Simulation summary

r2SCAN gives a threefold-coordinated Si atom with one dangling bond and three N neighbours, near the interface between Si3N4 and the polar faces of Al0.25Ga0.75N (1.0 Å into the amorphous Si3N4 from interface 2, the N face, (000-1), of Al0.25Ga0.75N against Si3N4, total charge 0, reaction: Si-H + H2O → Si-OH + H2) (remark: one path at one site in one model; not checked against measurements) an energy of the reaction's starting structure, taking the isolated uncharged passivated site plus H2O in vacuum as zero of -0.13 eV, an energy at the top of the reaction barrier, taking the isolated uncharged passivated site plus H2O in vacuum as zero of 1.60 eV and a relative energy of the final state (zero = neutral passivated site alone + H2O gas) of 0.14 eV.
HSE06 gives a Si DB backed by three Si atoms near the Si(001)/HfO2 interface (0.7 Å into the Si from interface 2, the lower (001) face of Si against HfO2, total charge 0, reaction: Si-F + H2O → Si-OH + HF) (remark: one path at one site in one model; an end point may not be fully relaxed; the path dips below its start; not checked against measurements) an energy of the reaction's starting structure, taking the isolated uncharged passivated site plus H2O in vacuum as zero of -0.49 eV.